Simulation summary

Calculations on a neutral Fe antisite on the Mo site in CsFeMo2O8 in P-3 (36-atom cell) with PBEsol (remark: not the ground state) yield a net magnetic moment of the simulation cell (spin only) of 17 μ_B and a max. atomic spin moment ms of 3.760 μ_B. With r2SCAN, we obtain for a neutral Cl-site vacancy in Rb2OsF2Cl4 in C2/m (36-atom cell) (remark: doubtful: the run may have ended in a false, metastable or unconverged electronic or spin state) a net magnetic moment of the simulation cell (spin only) of 7 μ_B and a max. atomic spin moment ms of 1.132 μ_B. Calculations on Si-site Li in thortveitite (Sc2Si2O7) (1 in 6) with PBEsol+U yield a net magnetic moment of the simulation cell (spin only) of 3 μ_B and a max. atomic spin moment ms of 0.595 μ_B. Calculations on a neutral vanadium-site vacancy in Ba2VN3 in Cmcm (36-atom cell) with r2SCAN yield a net magnetic moment of the simulation cell (spin only) of 5 μ_B. Calculations on Mo substituting for Si (site 3 of 3) in open-framework Si (Si24) in Cmcm (1 in 36) with PBEsol+SOC yield a net magnetic moment of the simulation cell (spin only) of 1.997 μ_B, a max. atomic spin moment ms of 1.453 μ_B and a highest atom-resolved orbital moment mL in absolute value of 0.007 μ_B. Calculations on Cu-site Mn in BaCu2O2 in I41/amd (1 in 12) with r2SCAN yield a net magnetic moment of the simulation cell (spin only) of 4 μ_B and a max. atomic spin moment ms of 3.411 μ_B. Calculations on Hf-site La in Hf2TiGeO8 in P2/m (1 in 4) with r2SCAN yield a net magnetic moment of the simulation cell (spin only) of 1 μ_B and a max. atomic spin moment ms of 0.844 μ_B. Calculations on H-site O (12-fold site) in Ba2H3Br in P-3m1 (16.7% O) with r2SCAN+D3(BJ) yield a net magnetic moment of the simulation cell (spin only) of 0.959 μ_B and a max. atomic spin moment ms of 0.534 μ_B. With PBEsol, we obtain for In-site Se in InVO4-V (1 in 8) a net magnetic moment of the simulation cell (spin only) of 1 μ_B and a max. atomic spin moment ms of 0.314 μ_B. With mBJ, we obtain for Al-site Cu (6-fold site) in sillimanite (Al2SiO5) in Pnma (1 in 8) a net magnetic moment of the simulation cell (spin only) of 2 μ_B and a max. atomic spin moment ms of 1.178 μ_B. Calculations on the neutral Li interstitial in Y3AlO6 in R-3 (40-atom cell) with HSE06 (remark: doubtful) yield a net magnetic moment of the simulation cell (spin only) of 0.000 μ_B and a max. atomic spin moment ms of 0.000 μ_B. Calculations on the neutral H interstitial in Ga6PAs2Sb3 in P3m1 (36-atom cell) with HISS (remark: doubtful) yield a net magnetic moment of the simulation cell (spin only) of 0.500 μ_B and a max. atomic spin moment ms of 0.039 μ_B. With N12, we obtain for a neutral Zn antisite on the Sn site in ZnGa2SnN4 in I-4 (40-atom cell) (remark: doubtful: the moment doesn't fit the electron count, so bands are partly filled on this k-mesh) a net magnetic moment of the simulation cell (spin only) of 1.187 μ_B and a max. atomic spin moment ms of 0.139 μ_B. With r2SCAN+D3(BJ)-ATM, we obtain for Ge-site In in BGO (Bi4Ge3O12) (1 in 6) a net magnetic moment of the simulation cell (spin only) of 1 μ_B and a max. atomic spin moment ms of 0.066 μ_B. With r2SCAN, we obtain for a neutral Br interstitial in Fr4ClBr3 in Pm-3m (32-atom cell) a net magnetic moment of the simulation cell (spin only) of 1 μ_B and a max. atomic spin moment ms of 0.444 μ_B. With HSE06, we obtain for O-site F (4-fold site) in KNaGdTaO5 in P4/nmm (1 in 20) (remark: doubtful) a net magnetic moment of the simulation cell (spin only) of 27.5 μ_B and a max. atomic spin moment ms of 6.829 μ_B. Calculations on F-site Se (next to 1 Hf and 1 Li) in Li2CaHfF8 in I-4 (1 in 32) with r2SCAN+rVV10 yield a net magnetic moment of the simulation cell (spin only) of 1 μ_B and a max. atomic spin moment ms of 0.541 μ_B. Calculations on the neutral H interstitial in Ga6Al2NP7 in Pm (32-atom cell) with r2SCAN yield a net magnetic moment of the simulation cell (spin only) of 1 μ_B and a max. atomic spin moment ms of 0.117 μ_B. With LDA, we obtain for In-site Ti (next to 3 As and 1 Sb) in InAl2As2Sb in Pm (1 in 4) a net magnetic moment of the simulation cell (spin only) of 0.980 μ_B and a max. atomic spin moment ms of 0.890 μ_B. Calculations on a neutral Hg-site vacancy in HgPbO3 in R-3 (40-atom cell) with LDA yield a net magnetic moment of the simulation cell (spin only) of 2.074 μ_B and a max. atomic spin moment ms of 0.158 μ_B. With r2SCAN, we obtain for a neutral Li interstitial in Rb2H2SeO2Cl4 in Cmc21 (44-atom cell) a net magnetic moment of the simulation cell (spin only) of 1 μ_B and a max. atomic spin moment ms of 0.219 μ_B. With PBEsol+SOC, we obtain for Pb-site Se in B1 PbS (1 in 16) (remark: doubtful: the moment doesn't fit the electron count, so bands are partly filled on this k-mesh) a net magnetic moment of the simulation cell (spin only) of 0.727 μ_B, a max. atomic spin moment ms of 0.222 μ_B and a highest atom-resolved orbital moment mL in absolute value of 0.049 μ_B. With PBEsol, we obtain for Li-site Cd (6-fold site) in Li2CrCl4 in C2/c (1 in 8) (remark: not the ground state) a net magnetic moment of the simulation cell (spin only) of 17 μ_B and a max. atomic spin moment ms of 3.723 μ_B. Calculations on a neutral As-site vacancy in Al4P2AsSb in Amm2 (32-atom cell) with r2SCAN yield a net magnetic moment of the simulation cell (spin only) of 1 μ_B and a max. atomic spin moment ms of 0.086 μ_B. With Hartree-Fock, we obtain for Ge substituting for Al in CaAlSiO4F in C2/c (1 in 6) a net magnetic moment of the simulation cell (spin only) of 1 μ_B and a max. atomic spin moment ms of 0.382 μ_B. With r2SCAN, we obtain for Nb substituting for Os in ZnOsF6 in R-3 (1 in 4) a net magnetic moment of the simulation cell (spin only) of 5 μ_B. Calculations on Ir substituting for Mg in wurtzite MgTe in P63mc (6.25% Ir) with PBEsol+SOC yield a net magnetic moment of the simulation cell (spin only) of 2.918 μ_B, a max. atomic spin moment ms of 1.456 μ_B and a highest atom-resolved orbital moment mL in absolute value of 0.599 μ_B. With LDA, we obtain for As substituting for Te in Cu2Al2S3Te in C2 (1 in 4) (remark: doubtful) a net magnetic moment of the simulation cell (spin only) of 0.317 μ_B and a max. atomic spin moment ms of 0.108 μ_B. With r2SCAN, we obtain for Cd-site Ti in wurtzite CdS (5.56% Ti) (remark: doubtful: the moment doesn't fit the electron count, so bands are partly filled on this k-mesh) a net magnetic moment of the simulation cell (spin only) of 1.75 μ_B and a max. atomic spin moment ms of 1.355 μ_B. With r2SCAN, we obtain for B-site Si in HZn2BO4 in P21 (12.5% Si) a net magnetic moment of the simulation cell (spin only) of 1 μ_B and a max. atomic spin moment ms of 0.114 μ_B. With rVV10, we obtain for Pt-site Si in PtMn in P4/mmm (1 in 16) a net magnetic moment of the simulation cell (spin only) of 0.000 μ_B. With BEEF-vdW, we obtain for vanadium-site Sn in Mg3V2O8 in Cmce (1 in 4) a net magnetic moment of the simulation cell (spin only) of 1 μ_B and a max. atomic spin moment ms of 0.297 μ_B.